crystal	space group	method	remark	result
MgSnO3	R3c	rigid-ion Morse (force field)	without LO-TO splitting	top zone-centre optical mode 795 cm⁻¹
ScYO3 (scandium yttrium oxide)	R32, No. 155	GGA-PBE	-	average electron effective mass 2.18 m0
ordered Zr0.5Hf0.5C	Pmmn, No. 59	optB88-vdW	-	theoretical energy band gap 0.0 eV
ordered Zr0.5Hf0.5O2	I-4m2, No. 119	PET-MAD-S 1.6 (machine-learned potential)	-	atomic volume 14 Å3/atom